Calculated properties

## amorphous In-Ga-Zn-O (In:Ga:Zn = 2:1:3), Zn atom (bonded to 4 O; 3.86 Å from the defect) at an O vacancy (charge +2; the missing O was bonded to 2 In and 2 Zn; nearest metals Zn at 1.8 Å, In at 2.6 Å, Zn at 2.6 Å, In at 2.7 Å and In at 3.4 Å)
r2SCAN meta-GGA results
remark: such values missed their lab check; a learned potential made the glass; includes a lasting rearrangement of the glass
quadrupole coupling C_Q of ⁶⁷Zn: 23.1 MHz
field-gradient asymmetry η: 0.28

## amorphous In-Zn oxide (In:Zn = 1:3), Zn atom (bonded to 4 O; 2.94 Å from the defect) at an O vacancy (charge +2; the missing O was bonded to 4 Zn; nearest metals Zn at 1.9 Å, Zn at 2.1 Å, Zn at 2.4 Å, Zn at 2.9 Å and Zn at 2.9 Å)
LAK on r²SCAN geometries results
remark: such values missed their lab check; a learned potential made the glass; the sign means little, as η is near 1
quadrupole coupling C_Q of ⁶⁷Zn: 20.1 MHz

## amorphous Ga-Zn oxide (Ga:Zn = 1:5), Zn atom (bonded to 3 O and 1 H; to 4 O without the defect; 1.68 Å from the defect) at an O vacancy holding one H (charge +1; as H on metal; the missing O was bonded to 1 Ga and 2 Zn; nearest metals Zn at 1.7 Å, Zn at 1.9 Å, Ga at 2.4 Å, Zn at 2.8 Å and Zn at 2.8 Å)
r2SCAN meta-GGA results
remark: such values missed their lab check; a learned potential made the glass
quadrupole coupling C_Q of ⁶⁷Zn: 22.1 MHz
field-gradient asymmetry η: 0.35

## a-GaZnO (Ga:Zn = 1:2), Zn atom (bonded to 4 O; 3.88 Å from the defect) at an O vacancy (charge +2; the missing O was bonded to 1 Ga and 2 Zn; nearest metals Zn at 1.7 Å, Ga at 2.6 Å, Zn at 3.1 Å, Zn at 3.2 Å and Ga at 3.3 Å)
HSE06 on r²SCAN geometries results
remark: such values missed their lab check; a learned potential made the glass
quadrupole coupling C_Q of ⁶⁷Zn: 18.7 MHz